Computed values

Within HSE06, a regular Si atom (as a self-trapping site) near the interface of SiO2 on Si(001) (model 3) (4.1 Å into the amorphous SiO2 from interface 2, at a site bonded to 4 O) (remark: one site in one model) is found to have a total spin magnetization in charge state 0 of 0.00 μB.

Within HSE06, an O vacancy near the amorphous SiO2/β-Ga2O3(-201) interface (3.0 Å into the β-Ga2O3 from interface 2, at a site bonded to 4 Ga) (remark: one site in one model) is found to have a total spin magnetization in charge state -1 of 1 μB, a shortest distance between Ga atoms on opposite sides of the vacancy, charge state -1 of 2.56 angstrom and a Hirshfeld spin population of the most spin-polarized atom, Ga, charge state -1 of 0.55 μB.

Within HSE06, a Si vacancy near the interface of pseudomorphic Ge on Si(001) (7.5 Å into the Si from interface 1, at a site bonded to 4 Si) (remark: one site in one model) is found to have a total spin magnetization in charge state -2 of 0.00 μB and a shortest distance between Si atoms on opposite sides of the vacancy, charge state -2 of 2.63 angstrom.

Within HSE06, a Ge dangling bond (backed by two Si and one Ge) with N in place of the Ge near the interface of SiO2 on relaxed Si0.5Ge0.5(001) (1.4 Å into the Si0.5Ge0.5 from interface 1) (remark: one site in one model) is found to have a total spin magnetization in charge state -2 of 0.00 μB, a d(N–Si), shortest bond of the N atom, q = -2 of 1.659 angstrom and an IAO partial charge on N (charge state -2) of -1.09 e.

gallium substituting for tin in a free-standing black-phosphorus-like puckered SnSe monolayer was studied in HSE06 (remark: such sites, shapes and spins missed their lab check), where its spin magnetic moment per supercell, charge state -1 equals 0.0 μB, its Ga–Se bond length to the nearest neighbor (q = -1) equals 2.77 angstrom and its atomic charge of Ga by Bader partitioning, total charge -1 equals 0.55 e.

one Ne atom on free-standing graphene with a trivacancy (in its physisorption well) was studied in HSE06-D3(BJ) on r²SCAN+rVV10 geometries, where its total spin moment Ms equals 1 μB.

Within HSE06, an N vacancy with added 2 H near the interface of Al2O3 on Al0.25Ga0.75N(0001) (1.5 Å into the Al0.25Ga0.75N from interface 1, the Ga face, (0001), of Al0.25Ga0.75N against Al2O3) (remark: one site in one model; the passivant doesn't stay bonded at the defect; the defect moves or rebonds away from this site; its depth differs with its charge) is found to have a total spin magnetization in charge state +4 of 1 μB and a Hirshfeld spin population of the most spin-polarized atom, Ga, charge state +4 of 0.41 μB.

an O vacancy with 2 La in place of 2 Hf beside it near the interface of orthorhombic HfO2(100) on amorphous SiO2 (0.3 Å into the orthorhombic HfO2 from interface 1) was studied in HSE06 (remark: one site in one model), where its total spin magnetization in charge state +2 equals 0.00 μB.

Within HSE06, O interstitial near the o-Hf0.5Zr0.5O2(100)/a-SiO2 interface (0.4 Å into the orthorhombic Hf0.5Zr0.5O2 from interface 2, bonded to 1 Hf + 1 Si + 1 Zr at charge +2, bonded to 1 Hf + 1 Si + 1 Zr at charge -2) (remark: one site in one model; the defect moves or rebonds away from this site) is found to have a total spin magnetization in charge state -1 of 1 μB, a d(O–Si), shortest bond of the O atom, q = -1 of 1.706 angstrom, an IAO partial charge on O (charge state -1) of -0.82 e and a Hirshfeld spin population of the most spin-polarized atom, O, charge state -1 of 0.60 μB.

an O vacancy with 2 F atoms added near the interface between Si4O5N2 and Si(001) (0.3 Å into the amorphous Si4O5N2 from interface 1) was studied in HSE06 (remark: one site in one model; its depth differs with its charge), where its total spin magnetization in charge state +1 equals 1 μB and its Hirshfeld spin population of the most spin-polarized atom, Si, charge state +1 equals 0.52 μB.

O-site N with added H close to the a-Al2O3/a-InGaZnO4 interface (0.2 Å into the amorphous InGaZnO4 from interface 1) was studied in HSE06 (remark: one site in one model; the passivant doesn't stay bonded at the defect), where its total spin magnetization in charge state +3 equals 1 μB and its Hirshfeld spin population of the most spin-polarized atom, N, charge state +3 equals 0.62 μB.

a near-interface V_Si at the polar faces of 4H-SiC under nitrided SiO2 (5.8 Å into the 4H-SiC from interface 1, the Si face, (0001), of 4H-SiC against nitrided SiO2, at a site bonded to 4 C) was studied in HSE06 (remark: one site in one model; the defect moves or rebonds away from this site), where its total spin magnetization in charge state +2 equals 0.00 μB and its shortest distance between C atoms on opposite sides of the vacancy, charge state +2 equals 1.50 angstrom.

an O vacancy with added F near the interface of orthorhombic Hf0.5Zr0.5O2(100) on amorphous Al2O3 (0.0 Å into the amorphous Al2O3 from interface 1) was studied in HSE06 (remark: one site in one model), where its total spin magnetization in charge state -1 equals 0.00 μB, its d(F–Al), shortest bond of the F atom, q = -1 equals 1.886 angstrom and its IAO partial charge on F (charge state -1) equals -0.47 e.

A Si dangling bond (backed by two Si and one Ge, a model of the Pb1 centre) with added NH2 near the interface of SiO2 on biaxially strained Si0.75Ge0.25(001) (in-plane lattice constant of Si) (1.0 Å into the Si0.75Ge0.25 from interface 1) was studied in HSE06 (remark: one site in one model; the passivant also bonds to other atoms; its depth differs with its charge), where its total spin magnetization in charge state 0 equals 0.00 μB.

a silicon vacancy close to the Si(001)/HfO2 interface (3.0 Å into the Si from interface 2, the lower (001) face of Si against HfO2, at a site bonded to 4 Si) was studied in HSE06 (remark: one site in one model), where its total spin magnetization in charge state -2 equals 0.00 μB and its shortest distance between Si atoms on opposite sides of the vacancy, charge state -2 equals 2.55 angstrom.

Sn on Ga's site with added F near the interface of amorphous HfO2 on amorphous InGaZnO4 (1.1 Å into the amorphous InGaZnO4 from interface 1) was studied in HSE06 (remark: one site in one model), where its total spin magnetization in charge state +1 equals 1 μB and its Hirshfeld spin population of the most spin-polarized atom, O, charge state +1 equals 0.55 μB.

Fe_Mo–V_Se complex in free-standing monolayer 2H-MoSe2 was studied in HSE06 (remark: may be a broken-symmetry spin state; such sites, shapes and spins missed their lab check), where its spin magnetic moment per supercell, charge state +1 equals 1 μB.

interstitial H near the interface of Al2O3 on Si(001) (6.3 Å into the amorphous Al2O3 from interface 1, the upper (001) face of Si against Al2O3, bonded to 1 O at charge +1, bonded to 2 Al at charge -1) was studied in HSE06 (remark: one site in one model), where its total spin magnetization in charge state +1 equals 0.00 μB, its d(H–O), shortest bond of the H atom, q = +1 equals 1.006 angstrom and its IAO partial charge on H (charge state +1) equals 0.38 e.

free-standing monolayer 1H-MoS2 with a vacancy of one Mo and all its six S neighbours (in a periodic sheet of 74 atoms) was studied in HSE06-D3(BJ) on r²SCAN+rVV10 geometries, where its total spin moment Ms equals 6 μB, its largest antiparallel atomic moment, magnitude in the PAW sphere equals 0.21 μB, its max. local moment magnitude (PAW sphere) equals 1.12 μB and its theoretical gap between the filled and empty levels at Γ equals 0.69 eV.

Mg_Al defect near the interface between amorphous Al2O3 and the amorphous InGa3Zn2O8 beneath it (0.0 Å into the amorphous InGa3Zn2O8 from interface 1, at a site bonded to 5 O) was studied in HSE06 (remark: one site in one model), where its total spin magnetization in charge state -1 equals 0.00 μB, its d(Mg–O), shortest bond of the Mg atom, q = -1 equals 1.872 angstrom and its IAO partial charge on Mg (charge state -1) equals 1.70 e.

Within HSE06, O-site N with added H close to the a-HfO2/a-In2O3 interface (5.5 Å into the amorphous In2O3 from interface 1) (remark: one site in one model) is found to have a total spin magnetization in charge state +2 of 0.00 μB.

interstitial Co in a-SiOₓ with stoichiometry parameter x = 1.75 (charge 0, mean over cells' lowest sites) was studied in r2SCAN (remark: the glass is a bond-switching model), where its total magnetization equals 1 μB.

a Se vacancy with one F atom added, near the a-Al2O3/ML-WSe2 interface (1.6 Å into the monolayer WSe2 from interface 1) was studied in HSE06+D3(BJ) (remark: one site in one model), where its total spin magnetization in charge state -1 equals 0.00 μB, its d(F–Al), shortest bond of the F atom, q = -1 equals 1.666 angstrom and its IAO partial charge on F (charge state -1) equals -0.60 e.

Within HSE06, N_O defect near the interface between amorphous Al2O3 and the amorphous InGaZn4O7 beneath it (0.8 Å into the amorphous Al2O3 from interface 1, at a site bonded to 2 Al + 1 Zn) (remark: one site in one model) is found to have a total spin magnetization in charge state +1 of 0.00 μB, a d(N–O), shortest bond of the N atom, q = +1 of 1.571 angstrom and an IAO partial charge on N (charge state +1) of -0.73 e.